PBE+D3(BJ) predicts that an atomically thin sheet of monoclinic Sn5MgO6 (space group Pm, No. 6) (1-layer-thick film) has a me* of 1.01 m_0.

PBE+D3(BJ) predicts that monoclinic PbBaF2ClI (space group Pm, No. 6) has a me* of 0.77 m_0.

PBE+D3 predicts that an atomically thin sheet of monoclinic BiSbSeTe2 (space group C2/m, No. 12) (2L) has a me* of 0.09 m_0.

GGA-PBE gives rhombohedral Sc4O3Se3 (space group R32, No. 155) a me* of 2.10 m_0.